Simulation summary

Task: estimate the AMSET without the carriers' screening of phonons (r2SCAN's bands fitted to HSE06's, with spin-orbit coupling) result for ordered Hg<sub>0.5</sub>Cd<sub>0.5</sub>Te (I-42d) (temperature: 600, bands: hse06, carriers: holes, doping: 19).
Answer: thermoelectric power from AMSET for 10¹⁹ holes/cm³ at 600 K 362 μV K⁻¹, maximum p-type power factor at 600 K from AMSET 12.4 μW/(cm K²), (S²σ)_max for hole doping along the highest-PF axis (AMSET, T = 600 K) 12.4 μW/(cm K²), AMSET peak σS² along the most favorable axis divided by σS² along the least favorable axis at equal p-type doping and 600 K 1.0 and maximum p-type thermoelectric figure of merit at 600 K (assumed κ<sub>L</sub>) 0.51

Task: estimate the AMSET without the carriers' screening of phonons (r2SCAN's bands fitted to HSE06's, with spin-orbit coupling) result for Cu<sub>4</sub>MgNb<sub>2</sub>Te<sub>8</sub> (C222) (temperature: 600, bands: hse06, carriers: holes, doping: 19).
Answer: thermoelectric power from AMSET for 10¹⁹ holes/cm³ at 600 K 403 μV K⁻¹, maximum p-type power factor at 600 K from AMSET 15.0 μW/(cm K²), (S²σ)_max for hole doping along the highest-PF axis (AMSET, T = 600 K) 21.9 μW/(cm K²), AMSET peak σS² along the most favorable axis divided by σS² along the least favorable axis at equal p-type doping and 600 K 5.0 and maximum p-type thermoelectric figure of merit at 600 K (assumed κ<sub>L</sub>) 0.66

Q: What does AMSET (r2SCAN's bands fitted to HSE06's, with spin-orbit coupling) give for TlCu2TaTe4 (C2) (temperature: 600, bands: hse06, carriers: holes, doping: 19)?
A: The thermoelectric power from AMSET for 10¹⁹ holes/cm³ at 600 K is 413 μV K⁻¹, the maximum p-type power factor at 600 K from AMSET is 20.0 μW/(cm K²), the (S²σ)_max for hole doping along the highest-PF axis (AMSET, T = 600 K) is 31.3 μW/(cm K²), the AMSET peak σS² along the most favorable axis divided by σS² along the least favorable axis at equal p-type doping and 600 K is 3.1 and the maximum p-type thermoelectric figure of merit at 600 K (assumed κ<sub>L</sub>) is 0.72.